Computed values

| compound | space group | functional | remark | formation energy [eV/atom] | experiment |
|---|---|---|---|---|---|
| GeSbTe3 | R-3, #148 | r2SCAN+D3(BJ) | - | -0.11 | - |
| gallium telluride Ga2Te3 | I41md, #109 | r²SCAN | - | -0.39 | Ga2Te3 (F-43m): formation enthalpy = -199 kJ/mol (298 K, calorimetry) |
| Ge3Te4 | R-3m, #166 | r2SCAN+SOC | doubtful: it includes the strain energy of another functional's geometry | -0.01 | - |
| ordered In1.5Ga0.5BSb3 | P3m1, #156 | r²SCAN | - | 0.18 | - |